DFT results

PET-MAD-S 1.6 (machine-learned potential) run on cubic BaSrMg₄ (F-43m, cubic), neutral V(Ba), pure-element reservoirs, 24-atom supercell finished: formation enthalpy = 1.82 eV
LAK run on hexagonal Mo₂GaB (P6₃/mmc, hexagonal), neutral V(Mo), 32-atom simulation cell finished: DOS within ~0.4 eV of EF = 0.396 states/eV per atom
HSE06 run on In2AlPSb2 (Cm), neutral P-on-Al antisite (next to 2 P and 2 Sb), 36-atom cell, from the pure elements (remark: doubtful: it includes the strain energy of another functional's geometry) finished: formation enthalpy = 2.26 eV
r2SCAN run on orthorhombic ZrTiNi₄ (Cmmm, orthorhombic) finished: V/N = 13.2 Å^3/atom
r2SCAN+D3(BJ) run on HfZrS2Te2 (Cm), sheet, 1 layer finished: conduction band minimum below the vacuum level = 4.95 eV
HISS run on cubic TiNb₂Mo (Fm-3m, cubic), (110) facet, slab thickness = 4.5 Å finished: DOS within ~0.2 eV of EF = 1.054 states/eV per atom
PBEsol run on orthorhombic Sr₂Rh₅Zn₅ (Pmmm, orthorhombic), neutral V(Zn) (next to 4 Rh and 4 Zn), 24-atom simulation cell finished: DOS within ~0.4 eV of EF = 0.722 states/eV per atom
MACE-MPA-0 (machine-learned potential) run on tetragonal LaScRhSi₂ (I-4m2, tetragonal) finished: bulk modulus B = 107 GPa
HSE06 run on monoclinic InGa₃P₃As (Pm, monoclinic) finished: mean bond length at the Ga site for 4-fold coordination = 2.407 Å
BEEF-vdW run on Ba4SO3 (P-43m) finished: bulk modulus B = 40 GPa
LAK run on MgPtTe (F-43m), neutral Mg vacancy, 24-atom cell, from the pure elements (remark: doubtful: it includes the strain energy of another functional's geometry) finished: formation enthalpy = 0.58 eV
MACE-MPA-0 (machine-learned potential) run on hexagonal CaFe₆Ge₆ (P6/mmm, hexagonal), Pt(Fe), 1 out of 18 finished: substitutional energy = -0.47 eV
r2SCAN run on orthorhombic NbNi₁₇ (Amm2, orthorhombic), pair in the close arrangement (remark: doubtful: it includes the strain energy of another functional's geometry) finished: E(pair) − E(isolated defects) = 0.655 eV
LDA run on Ag3Cu7 (P4mm), (110) surface, 3.9 Å film (remark: doubtful: it includes the strain energy of another functional's geometry) finished: surface energy γ = 1.61 J m⁻²
r2SCAN+SOC run on BaCa4Zn (P4/mmm), (110) surface, 5.4 Å film (remark: doubtful) finished: DOS within ~0.2 eV of EF = 1.186 states/eV per atom
PBEsol run on Rb2Ti6O13 (C2/m), neutral Ti vacancy (site 2 of 3), 42-atom cell finished: total spin moment per cell = 4 Bohr magnetons, largest on-site spin moment = 1.123 Bohr magnetons
PBEsol run on trigonal Ta₃Cu₂Al₃ (P3m1, trigonal) finished: bulk modulus B = 135 GPa
r2SCAN run on monoclinic Pb₄SnSe₅ (C2/m, monoclinic), (100) facet, slab thickness = 18.6 Å finished: conduction band minimum below the vacuum level = 3.83 eV
r2SCAN run on rhombohedral KCrSeTe (R3m, rhombohedral), neutral V(K), 28-atom simulation cell finished: average outward breathing displacement of the defect's nearest neighbours = -0.009 Å, largest displacement of a host atom = 0.125 Å
r2SCAN+rVV10 run on rhombohedral Co₃Sn₄ (R-3m, rhombohedral), (0001) facet, slab thickness = 8.8 Å finished: vacuum work function = 4.23 eV
HSE06 run on tetragonal Ca₅Zn₄Ga (P4/mmm, tetragonal), (101) facet, slab thickness = 7.1 Å finished: DOS within ~0.2 eV of EF = 0.617 states/eV per atom
r2SCAN run on monoclinic CaSnP₂O₈ (C2/m, monoclinic) (remark: doubtful) finished: reciprocal of the direction-averaged inverse hole effective mass = 1.992 m0
HISS+SOC run on orthorhombic CsOsNO₃ (Pnma, orthorhombic), (010) facet, slab thickness = 7.3 Å finished: conduction band minimum below the vacuum level = 3.49 eV
r2SCAN run on tetragonal AgCu₃ (P4/mmm, tetragonal) finished: heat of formation = 0.08 eV/atom